Computed values

| Compound | System | Method | Result |
|---|---|---|---|
| first intermediate in the aqueous cleavage of the Hf-O bond of Hf(OH)3-OZr(OH)3 (a cluster model of doped or mixed HfO2) by H2O2 (keeping its O-O bond) | 3 further explicit waters, etchant at 1 mol/L, a path on which the metal first binds the new group; at this point: with the bond whole and a new group other than water on the metal | B3LYP-D4/C-PCM | length of the Hf–O bond to the leaving group 2.141 Å |
| gas-phase reaction HfCp2Cl2 + Si(OH)(CH3)(OSiH3)2 → Hf(OSi(CH3)(OSiH3)2)CpCl2 + CpH | second reactant: a molecular model of a silanol beside a methyl; surface modeled: a low-k organosilicate | ωB97X-D3(BJ) | newly formed Hf–O bond distance in product 1 1.93 Å; MBO of the newly formed Hf–O bond in product 1 1.01; Hf Hirshfeld charge (first product) 0.64 e; d(H–C) of the new bond in the second product 1.11 Å; H-C Mayer BO (bond formed, product 2) 0.92 |
| first intermediate in the aqueous cleavage of the Hf-O bond of HfF3-OSi(OH)3 (a cluster model of a silicate of Hf) by H3PO4 | 3 further explicit waters, etchant at 1 mol/L, a path on which the metal first binds the new group; at this point: with the bond whole and a new group other than water on the metal | B3LYP-D4/C-PCM | length of the Hf–O bond to the leaving group 2.022 Å |
| the second transition state in the aqueous cleavage of the Hf-O bond of Hf(OH)3-OHf(OH)3 (a cluster model of HfO2) by HF | 3 further explicit waters, etchant at 1 mol/L, a path on which the metal first binds the new group; at this point: Hf-O breaks and H transfer | B3LYP-D4/C-PCM | length of the Hf–O bond to the leaving group 3.067 Å; imaginary frequency magnitude 74 cm-1 |
| gas-phase silylation reaction Hf(CH₃O)₄ + SiH₄ → Hf(CH₃O)₃(SiH₃) + CH₃OH | - | ωB97X-D3(BJ) | internuclear separation of the reacting Hf–O bond in the first reactant 1.93 Å; Mayer bond index for the Hf-O bond that reacts in the first reactant 0.98; Hirshfeld charge q_Hf in reactant 1 0.88 e; length of the hydrogen–silicon bond that reacts in the second reactant 1.48 Å; H–Si Mayer bond order in the second reactant (reacting bond) 0.96 |
| first intermediate in the aqueous cleavage of the Hf-O bond of HfF3-OSi(OH)3 (a cluster model of a silicate of Hf) by F⁻ | 3 further explicit waters, etchant at 1 mol/L, a path on which the metal first binds the new group; at this point: with the bond whole and a new group other than water on the metal | B3LYP-D4/C-PCM | length of the Hf–O bond to the leaving group 2.039 Å |
| transition state of the gas-phase reaction Hf(CH3O)3Cp + cyclo[OSiH2OSiH2OSiH2] → Hf(OSiH2OSiH2OSiH2OCH3)(CH3O)2Cp | singlet path; second reactant: a molecular model of a siloxane ring of three Si; surface modeled: silica | ωB97X-D3(BJ) | r_Hf–O (breaking bond) 2.17 Å; Mayer bond order of the breaking Hf–O bond 0.44; r_Si–O (breaking bond) 1.82 Å; Mayer bond order of the breaking Si–O bond 0.70; forming Hf–O bond length 2.21 Å; MBO of the forming Hf–O bond 0.37 |
| intermediate in the aqueous cleavage of the Hf-O bond of Hf(OH)3-OHf(OH)3 (a cluster model of HfO2) by HF with H3O⁺ | 3 further explicit waters, etchant at 1 mol/L, its parts already together, a path on which the metal first binds the new group; at this point: with the bond whole and a new group other than water on the metal | B3LYP-D4/C-PCM | length of the Hf–O bond to the leaving group 2.176 Å; Hf-F bond length (entering group) 1.993 Å; angle subtended at the central atom by the added group and the leaving group 89 deg |